We ran Boltzmann equation in r2SCAN on Lu₃ScSi₄O₁₄ (P2) (temperature: 300) and found that its average lattice thermal conductivity at room temperature from the Boltzmann transport equation with r2SCAN is 6.47 W/m-K, its lattice thermal conductivity along the least conductive direction at room temperature (r2SCAN) is 4.90 W/m-K, its r2SCAN Boltzmann-transport lattice thermal conductivity anisotropy (highest/lowest direction) at room temperature is 1.53, its mean relative phonon linewidth at room temperature (BTE, r2SCAN) is 1.57 % and its relative coherence contribution to the lattice thermal conductivity at room temperature (BTE, r2SCAN) is 5.32 %. When Cu₉Cd₃SnSb₃S₁₃ (R3) (temperature: 300) is calculated with Boltzmann equation in r2SCAN, the average lattice thermal conductivity at room temperature from the Boltzmann transport equation with r2SCAN is 0.65 W/m-K, the smallest eigenvalue of the κL tensor at room temperature (r2SCAN-BTE) is 0.62 W/m-K, the r2SCAN Boltzmann-transport lattice thermal conductivity anisotropy (highest/lowest direction) at room temperature is 1.15, the mean phonon Γ/ω (r2SCAN, 300 K) is 5.0 % and the wave-like tunneling fraction of the lattice thermal conductivity at room temperature calculated with r2SCAN is 35 %. When Mg2CuAgSb2 (I-4c2) (temperature: 300) is calculated with Boltzmann equation in r2SCAN+rVV10, the average lattice thermal conductivity at room temperature from the Boltzmann transport equation with r2SCAN is 0.93 W/m-K, the smallest eigenvalue of the κL tensor at room temperature (r2SCAN-BTE) is 0.89 W/m-K, the r2SCAN Boltzmann-transport lattice thermal conductivity anisotropy (highest/lowest direction) at room temperature is 1.06, the mean relative phonon linewidth at room temperature (dispersion-corrected r2SCAN) is 3.9 % and the relative coherence contribution to the lattice thermal conductivity at room temperature (dispersion-corrected r2SCAN) is 23 %. We ran Boltzmann equation in r2SCAN on LuS₂ (C2/m) (temperature: 300) and found that its average lattice thermal conductivity at room temperature from the Boltzmann transport equation with r2SCAN is 4.81 W/m-K, its lattice thermal conductivity along the least conductive direction at room temperature (r2SCAN) is 1.41 W/m-K, its κL,max/κL,min (r2SCAN, 300 K) is 4.7, its mean phonon Γ/ω (r2SCAN, 300 K) is 1.8 % and its relative coherence contribution to the lattice thermal conductivity at room temperature (BTE, r2SCAN) is 2.58 %. When CuAs₂ (P2₁/c) (temperature: 300) is calculated with Boltzmann equation in r2SCAN, the average lattice thermal conductivity at room temperature from the Boltzmann transport equation with r2SCAN is 2.25 W/m-K, the smallest eigenvalue of the κL tensor at room temperature (r2SCAN-BTE) is 1.90 W/m-K, the r2SCAN Boltzmann-transport lattice thermal conductivity anisotropy (highest/lowest direction) at room temperature is 1.37, the mean relative phonon linewidth at room temperature (BTE, r2SCAN) is 4.22 % and the relative coherence contribution to the lattice thermal conductivity at room temperature (BTE, r2SCAN) is 8.00 %. We ran Boltzmann equation in r2SCAN on GaAl(BO3)2 (R-3) (temperature: 300, grain: 20) and found that its average lattice thermal conductivity at room temperature from the Boltzmann transport equation with r2SCAN is 20.78 W/m-K, its smallest eigenvalue of the κL tensor at room temperature (r2SCAN-BTE) is 19.61 W/m-K, its r2SCAN Boltzmann-transport lattice thermal conductivity anisotropy (highest/lowest direction) at room temperature is 1.09, its mean relative phonon linewidth at room temperature (BTE, r2SCAN) is 0.82 %, its relative coherence contribution to the lattice thermal conductivity at room temperature (BTE, r2SCAN) is 1.65 % and its r²SCAN κl,avg at room temperature and grain size d = 20 nm is 7.6 W/m-K. We ran Boltzmann equation in r2SCAN+rVV10 on GeSiTe₃ (R3̄) (temperature: 300) and found that its average lattice thermal conductivity at room temperature from the Boltzmann transport equation with r2SCAN is 0.86 W/m-K, its smallest eigenvalue of the κL tensor at room temperature (r2SCAN-BTE) is 0.46 W/m-K, its r2SCAN Boltzmann-transport lattice thermal conductivity anisotropy (highest/lowest direction) at room temperature is 2.29, its mean relative phonon linewidth at room temperature (BTE, r2SCAN) is 2.03 % and its relative coherence contribution to the lattice thermal conductivity at room temperature (BTE, r2SCAN) is 7.96 %. We ran Boltzmann equation in r2SCAN on ZrSnO4 (Pmn21) (temperature: 300, grain: 20) and found that its average lattice thermal conductivity at room temperature from the Boltzmann transport equation with r2SCAN is 22.86 W/m-K, its smallest eigenvalue of the κL tensor at room temperature (r2SCAN-BTE) is 18.88 W/m-K, its r2SCAN Boltzmann-transport lattice thermal conductivity anisotropy (highest/lowest direction) at room temperature is 1.54, its mean relative phonon linewidth at room temperature (BTE, r2SCAN) is 1.31 %, its relative coherence contribution to the lattice thermal conductivity at room temperature (BTE, r2SCAN) is 2.64 % and its r²SCAN κl,avg at room temperature and grain size d = 20 nm is 7.7 W/m-K. When GaAlSnO₅ (Cm) (temperature: 300, grain: 20) is calculated with Boltzmann equation in r2SCAN, the average lattice thermal conductivity at room temperature from the Boltzmann transport equation with r2SCAN is 18.48 W/m-K, the smallest eigenvalue of the κL tensor at room temperature (r2SCAN-BTE) is 8.12 W/m-K, the r2SCAN Boltzmann-transport lattice thermal conductivity anisotropy (highest/lowest direction) at room temperature is 3.85, the mean relative phonon linewidth at room temperature (BTE, r2SCAN) is 1.17 %, the relative coherence contribution to the lattice thermal conductivity at room temperature (BTE, r2SCAN) is 1.13 % and the r²SCAN κl,avg at room temperature and grain size d = 20 nm is 6.5 W/m-K. We ran Boltzmann equation in r2SCAN on KCuO₂ (Pmmm) (temperature: 300) and found that its average lattice thermal conductivity at room temperature from the Boltzmann transport equation with r2SCAN is 13.52 W/m-K, its lattice thermal conductivity along the least conductive direction at room temperature (r2SCAN) is 3.56 W/m-K, its κL,max/κL,min (r2SCAN, 300 K) is 9, its mean phonon Γ/ω (r2SCAN, 300 K) is 2.2 % and its relative coherence contribution to the lattice thermal conductivity at room temperature (BTE, r2SCAN) is 1.78 %. When MgIn₂SnN₄ (Pmn2₁) (temperature: 300, grain: 20) is calculated with Boltzmann equation in r2SCAN+rVV10, the average lattice thermal conductivity at room temperature from the Boltzmann transport equation with r2SCAN is 46.49 W/m-K, the smallest eigenvalue of the κL tensor at room temperature (r2SCAN-BTE) is 44.82 W/m-K, the r2SCAN Boltzmann-transport lattice thermal conductivity anisotropy (highest/lowest direction) at room temperature is 1.08, the mean relative phonon linewidth at room temperature (BTE, r2SCAN) is 0.34 %, the relative coherence contribution to the lattice thermal conductivity at room temperature (BTE, r2SCAN) is 0.21 % and the average κ_lat (r2SCAN+vdW, 300 K, grain size 20 nm) is 5.64 W/m-K. We ran Boltzmann equation in r2SCAN on CuTa₃O₈ (Ibam) (temperature: 300) and found that its average lattice thermal conductivity at room temperature from the Boltzmann transport equation with r2SCAN is 4.56 W/m-K, its lattice thermal conductivity along the least conductive direction at room temperature (r2SCAN) is 3.51 W/m-K, its κL,max/κL,min (r2SCAN, 300 K) is 1.6, its mean phonon Γ/ω (r2SCAN, 300 K) is 2.5 % and its relative coherence contribution to the lattice thermal conductivity at room temperature (BTE, r2SCAN) is 15.35 %. When BaSr₃Cu₂O₆ (Pmm2) (temperature: 300) is calculated with Boltzmann equation in r2SCAN (remark: without scattering by spins), the average lattice thermal conductivity at room temperature from the Boltzmann transport equation with r2SCAN is 5.08 W/m-K, the lattice thermal conductivity along the least conductive direction at room temperature (r2SCAN) is 3.93 W/m-K and the κL,max/κL,min (r2SCAN, 300 K) is 1.6. When Zn₂SiO₄-II (temperature: 300) is calculated with Boltzmann equation in r2SCAN, the average lattice thermal conductivity at room temperature from the Boltzmann transport equation with r2SCAN is 10.45 W/m-K, the smallest eigenvalue of the κL tensor at room temperature (r2SCAN-BTE) is 10.22 W/m-K, the r2SCAN Boltzmann-transport lattice thermal conductivity anisotropy (highest/lowest direction) at room temperature is 1.07, the mean relative phonon linewidth at room temperature (BTE, r2SCAN) is 1.31 % and the relative coherence contribution to the lattice thermal conductivity at room temperature (BTE, r2SCAN) is 2.51 %. We ran Boltzmann equation in r2SCAN on Ca₂Pt₃O₈ (R3̄m) (temperature: 300) and found that its average lattice thermal conductivity at room temperature from the Boltzmann transport equation with r2SCAN is 26.96 W/m-K, its smallest eigenvalue of the κL tensor at room temperature (r2SCAN-BTE) is 16.06 W/m-K, its r2SCAN Boltzmann-transport lattice thermal conductivity anisotropy (highest/lowest direction) at room temperature is 2.02, its mean relative phonon linewidth at room temperature (BTE, r2SCAN) is 0.65 % and its relative coherence contribution to the lattice thermal conductivity at room temperature (BTE, r2SCAN) is 0.82 %. We ran Boltzmann equation in r2SCAN+rVV10 on Na₄InGa₃Bi₂Sb₁₄ (Pm) (temperature: 300) and found that its average lattice thermal conductivity at room temperature from the Boltzmann transport equation with r2SCAN is 0.47 W/m-K, its smallest eigenvalue of the κL tensor at room temperature (r2SCAN-BTE) is 0.26 W/m-K, its r2SCAN Boltzmann-transport lattice thermal conductivity anisotropy (highest/lowest direction) at room temperature is 3.27, its mean relative phonon linewidth at room temperature (BTE, r2SCAN) is 6.93 % and its relative coherence contribution to the lattice thermal conductivity at room temperature (BTE, r2SCAN) is 27.14 %. We ran Boltzmann equation in r2SCAN on spinel MgCr₂O₄ (temperature: 300) (remark: without scattering by spins) and found that its average lattice thermal conductivity at room temperature from the Boltzmann transport equation with r2SCAN is 54.72 W/m-K, its smallest eigenvalue of the κL tensor at room temperature (r2SCAN-BTE) is 54.72 W/m-K and its r2SCAN Boltzmann-transport lattice thermal conductivity anisotropy (highest/lowest direction) at room temperature is 1.00. When CuB₃S₄ (C2/m) (temperature: 300) is calculated with Boltzmann equation in r2SCAN, the average lattice thermal conductivity at room temperature from the Boltzmann transport equation with r2SCAN is 4.00 W/m-K, the lattice thermal conductivity along the least conductive direction at room temperature (r2SCAN) is 1.77 W/m-K, the κL,max/κL,min (r2SCAN, 300 K) is 3.9, the mean phonon Γ/ω (r2SCAN, 300 K) is 4.4 % and the relative coherence contribution to the lattice thermal conductivity at room temperature (BTE, r2SCAN) is 8.63 %. When Sc₂SnS₅ (C2/m) (temperature: 300) is calculated with Boltzmann equation in r2SCAN, the average lattice thermal conductivity at room temperature from the Boltzmann transport equation with r2SCAN is 4.94 W/m-K, the lattice thermal conductivity along the least conductive direction at room temperature (r2SCAN) is 2.05 W/m-K, the κL,max/κL,min (r2SCAN, 300 K) is 4.2, the mean phonon Γ/ω (r2SCAN, 300 K) is 2.0 % and the relative coherence contribution to the lattice thermal conductivity at room temperature (BTE, r2SCAN) is 3.65 %. We ran Boltzmann equation in r2SCAN on RaSrCu4O8 (Cmmm) (temperature: 300) and found that its average lattice thermal conductivity at room temperature from the Boltzmann transport equation with r2SCAN is 10.76 W/m-K, its lattice thermal conductivity along the least conductive direction at room temperature (r2SCAN) is 2.51 W/m-K, its κL,max/κL,min (r2SCAN, 300 K) is 10.5, its mean phonon Γ/ω (r2SCAN, 300 K) is 1.7 % and its relative coherence contribution to the lattice thermal conductivity at room temperature (BTE, r2SCAN) is 3.60 %. We ran Boltzmann equation in r2SCAN+rVV10 on MgZnS₂ (P4̄m2) (temperature: 300) and found that its average lattice thermal conductivity at room temperature from the Boltzmann transport equation with r2SCAN is 17.84 W/m-K, its lattice thermal conductivity along the least conductive direction at room temperature (dispersion-corrected r2SCAN) is 15.4 W/m-K, its r2SCAN Boltzmann-transport lattice thermal conductivity anisotropy (highest/lowest direction) at room temperature is 1.23, its mean relative phonon linewidth at room temperature (BTE, r2SCAN) is 1.00 % and its relative coherence contribution to the lattice thermal conductivity at room temperature (BTE, r2SCAN) is 0.54 %. When Sr₄Ge₃O₁₀ (I4/mmm) (temperature: 300) is calculated with Boltzmann equation in r2SCAN, the average lattice thermal conductivity at room temperature from the Boltzmann transport equation with r2SCAN is 7.16 W/m-K, the lattice thermal conductivity along the least conductive direction at room temperature (r2SCAN) is 4.70 W/m-K, the r2SCAN Boltzmann-transport lattice thermal conductivity anisotropy (highest/lowest direction) at room temperature is 1.80, the mean relative phonon linewidth at room temperature (BTE, r2SCAN) is 2.63 % and the relative coherence contribution to the lattice thermal conductivity at room temperature (BTE, r2SCAN) is 10.64 %. We ran Boltzmann equation in r2SCAN on P2O5 (P321) (temperature: 300, grain: 20) and found that its average lattice thermal conductivity at room temperature from the Boltzmann transport equation with r2SCAN is 17.68 W/m-K, its smallest eigenvalue of the κL tensor at room temperature (r2SCAN-BTE) is 14.28 W/m-K, its r2SCAN Boltzmann-transport lattice thermal conductivity anisotropy (highest/lowest direction) at room temperature is 1.36, its mean relative phonon linewidth at room temperature (BTE, r2SCAN) is 1.05 %, its relative coherence contribution to the lattice thermal conductivity at room temperature (BTE, r2SCAN) is 2.29 % and its r²SCAN κl,avg at room temperature and grain size d = 20 nm is 6.3 W/m-K. When Be4AlAsSe4 (I-4) (temperature: 300, grain: 20) is calculated with Boltzmann equation in r2SCAN, the average lattice thermal conductivity at room temperature from the Boltzmann transport equation with r2SCAN is 40.59 W/m-K, the smallest eigenvalue of the κL tensor at room temperature (r2SCAN-BTE) is 39.85 W/m-K, the r2SCAN Boltzmann-transport lattice thermal conductivity anisotropy (highest/lowest direction) at room temperature is 1.06, the mean relative phonon linewidth at room temperature (BTE, r2SCAN) is 0.45 %, the relative coherence contribution to the lattice thermal conductivity at room temperature (BTE, r2SCAN) is 0.28 % and the r²SCAN κl,avg at room temperature and grain size d = 20 nm is 6.9 W/m-K. When Ga₂GeO₅ (P1̄) (temperature: 300) is calculated with Boltzmann equation in r2SCAN, the average lattice thermal conductivity at room temperature from the Boltzmann transport equation with r2SCAN is 9.72 W/m-K, the lattice thermal conductivity along the least conductive direction at room temperature (r2SCAN) is 8.20 W/m-K, the r2SCAN Boltzmann-transport lattice thermal conductivity anisotropy (highest/lowest direction) at room temperature is 1.41, the mean relative phonon linewidth at room temperature (BTE, r2SCAN) is 1.68 % and the relative coherence contribution to the lattice thermal conductivity at room temperature (BTE, r2SCAN) is 6.32 %. When BaCdO₂ (Pnma) (temperature: 300) is calculated with Boltzmann equation in r2SCAN, the average lattice thermal conductivity at room temperature from the Boltzmann transport equation with r2SCAN is 3.62 W/m-K, the smallest eigenvalue of the κL tensor at room temperature (r2SCAN-BTE) is 3.42 W/m-K, the r2SCAN Boltzmann-transport lattice thermal conductivity anisotropy (highest/lowest direction) at room temperature is 1.17, the mean phonon Γ/ω (r2SCAN, 300 K) is 3.9 % and the wave-like tunneling fraction of the lattice thermal conductivity at room temperature calculated with r2SCAN is 9.00 %. We ran Boltzmann equation in r2SCAN on CaSiTeO6 (P312) (temperature: 300) and found that its average lattice thermal conductivity at room temperature from the Boltzmann transport equation with r2SCAN is 13.42 W/m-K, its smallest eigenvalue of the κL tensor at room temperature (r2SCAN-BTE) is 6.01 W/m-K, its r2SCAN Boltzmann-transport lattice thermal conductivity anisotropy (highest/lowest direction) at room temperature is 2.85, its mean relative phonon linewidth at room temperature (BTE, r2SCAN) is 0.86 % and its relative coherence contribution to the lattice thermal conductivity at room temperature (BTE, r2SCAN) is 1.23 %. When Mg₂SnO₄ (Cmmm) (temperature: 300) is calculated with Boltzmann equation in r2SCAN+rVV10, the average lattice thermal conductivity at room temperature from the Boltzmann transport equation with r2SCAN is 8.18 W/m-K, the lattice thermal conductivity along the least conductive direction at room temperature (dispersion-corrected r2SCAN) is 5.17 W/m-K, the ratio of the largest to the smallest principal lattice thermal conductivity at room temperature in r2SCAN with van der Waals interactions is 2.6, the mean relative phonon linewidth at room temperature (dispersion-corrected r2SCAN) is 3.5 % and the relative coherence contribution to the lattice thermal conductivity at room temperature (BTE, r2SCAN) is 4.57 %. When InSiAsO6 (P312) (temperature: 300) is calculated with Boltzmann equation in r2SCAN, the average lattice thermal conductivity at room temperature from the Boltzmann transport equation with r2SCAN is 21.12 W/m-K, the lattice thermal conductivity along the least conductive direction at room temperature (r2SCAN) is 17.7 W/m-K, the r2SCAN Boltzmann-transport lattice thermal conductivity anisotropy (highest/lowest direction) at room temperature is 1.29, the mean relative phonon linewidth at room temperature (BTE, r2SCAN) is 0.74 % and the relative coherence contribution to the lattice thermal conductivity at room temperature (BTE, r2SCAN) is 0.92 %. We ran Boltzmann equation in r2SCAN+rVV10 on Mg3HgPo4 (P-43m) (temperature: 300) and found that its average lattice thermal conductivity at room temperature from the Boltzmann transport equation with r2SCAN is 0.80 W/m-K, its smallest eigenvalue of the κL tensor at room temperature (r2SCAN-BTE) is 0.80 W/m-K, its r2SCAN Boltzmann-transport lattice thermal conductivity anisotropy (highest/lowest direction) at room temperature is 1.00, its mean relative phonon linewidth at room temperature (dispersion-corrected r2SCAN) is 4.6 % and its relative coherence contribution to the lattice thermal conductivity at room temperature (BTE, r2SCAN) is 10.41 %. When MgSb₂Te₂Se₂ (R3̄m) (temperature: 300) is calculated with Boltzmann equation in r2SCAN+rVV10, the average lattice thermal conductivity at room temperature from the Boltzmann transport equation with r2SCAN is 1.48 W/m-K, the smallest eigenvalue of the κL tensor at room temperature (r2SCAN-BTE) is 0.63 W/m-K, the r2SCAN Boltzmann-transport lattice thermal conductivity anisotropy (highest/lowest direction) at room temperature is 3.04, the mean relative phonon linewidth at room temperature (BTE, r2SCAN) is 5.31 % and the relative coherence contribution to the lattice thermal conductivity at room temperature (BTE, r2SCAN) is 14.18 %. We ran Boltzmann equation in r2SCAN+rVV10 on Mg₁₁HgAs₈ (C2) (temperature: 300) and found that its average lattice thermal conductivity at room temperature from the Boltzmann transport equation with r2SCAN is 1.07 W/m-K, its mean relative phonon linewidth at room temperature (dispersion-corrected r2SCAN) is 2.1 % and its relative coherence contribution to the lattice thermal conductivity at room temperature (dispersion-corrected r2SCAN) is 32 %.